DFT results

Q: What does SG4 give for In6N3PAs2 in P3m1 (remark: doubtful: it includes the strain energy of another functional's geometry)?
A: The formation energy per atom is 0.15 eV atom⁻¹.

Task: estimate the rMS-RPBEl result for Hf₆SnBi₂ in P-62m (P-62m-ordered, unlike-pair fraction 42%) (remark: doubtful: it includes the strain energy of another functional's geometry).
Answer: formation energy per atom -0.18 eV atom⁻¹

Task: estimate the WC result for InPbTeF in P4/nmm (remark: doubtful: it includes the strain energy of another functional's geometry).
Answer: formation energy per atom -0.87 eV atom⁻¹

Task: estimate the PET-OMat-S (machine-learned potential) result for CrRh₂Te₄ in C2/m.
Answer: formation energy per atom -0.31 eV atom⁻¹

Q: What does DFT (r2SCAN) give for Mg₃La₃Pt₂Li in P-62m?
A: The formation energy per atom is -0.67 eV atom⁻¹.

Task: estimate the SCAN+rVV10 result for Bi2In2Sb2Se9 in C2/m.
Answer: formation energy per atom -0.38 eV atom⁻¹

Q: What does hybrid DFT (HSE06) give for AuAl in P2₁/m?
A: The formation energy per atom is -0.41 eV atom⁻¹.
As measured, AuAl (phase not stated) has a formation enthalpy of -18.5 kcal/mol (298 K).

Q: What does DFT-PBEsol give for Rb2PbBr4 in C2/m (remark: doubtful: it relaxed to a cell whose proportions differ from the given one's by over 8%)?
A: The formation energy per atom is -1.52 eV atom⁻¹.

Task: estimate the DFT-PBEsol result for Mn4Co3Ni in P4/mmm.
Answer: formation energy per atom 0.03 eV atom⁻¹

Q: What does vdW-DF2 give for CaIr₂Ga₂ in P4/mbm (remark: doubtful: it includes the strain energy of another functional's geometry)?
A: The formation energy per atom is -0.39 eV atom⁻¹.

Task: estimate the DFT (LDA) result for VS₂ in R-3m (remark: doubtful: it includes the strain energy of another functional's geometry).
Answer: formation energy per atom -1.25 eV atom⁻¹

Q: What does optB88-vdW give for MgSc₂Te₄ in R-3m?
A: The formation energy per atom is -1.18 eV atom⁻¹.

Task: estimate the DFT-PBEsol result for PtNi2In in I-4m2.
Answer: formation energy per atom -0.20 eV atom⁻¹

Task: estimate the MS-B86bl result for ZrOs₂Sn in Fm-3m.
Answer: formation energy per atom -0.23 eV atom⁻¹

Q: What does hybrid DFT (HSE06) give for Sr₂PbSnO in P4/mmm?
A: The formation energy per atom is -1.21 eV atom⁻¹.

Task: estimate the MACE-MPA-0 (machine-learned potential) result for Y₈AlSb₃Te₄ in R-3m.
Answer: formation energy per atom -1.18 eV atom⁻¹

Q: What does PET-OMAD-S (machine-learned potential) give for ScCu₂Zn in Pm-3m?
A: The formation energy per atom is -0.20 eV atom⁻¹.

Q: What does PET-MAD-S 1.6+D3(BJ) (machine-learned potential) give for AuIn3P2Te2 in P-4m2?
A: The formation energy per atom is -0.29 eV atom⁻¹.

Q: What does MS1 give for Ba2PdAg3Ga4 in P-4m2 (remark: doubtful: it includes the strain energy of another functional's geometry)?
A: The formation energy per atom is -0.43 eV atom⁻¹.

Task: estimate the DFT-PBEsol result for Zn₅HgTe₆ in P1.
Answer: formation energy per atom -0.23 eV atom⁻¹

Task: estimate the hybrid DFT (HSE06) result for La₂PtPd in Pmc2₁ (remark: doubtful: it includes the strain energy of another functional's geometry).
Answer: formation energy per atom -1.15 eV atom⁻¹

Q: What does hybrid DFT (HSE06) give for LiTiRhSn in F-43m?
A: The formation energy per atom is -0.82 eV atom⁻¹.

Q: What does r²SCAN+SOC give for AuBiAs in P213?
A: The formation energy per atom is 0.02 eV atom⁻¹.

Q: What does AM05 give for InAl₅PSb₅ in P3m1 (remark: doubtful: it includes the strain energy of another functional's geometry)?
A: The formation energy per atom is -0.10 eV atom⁻¹.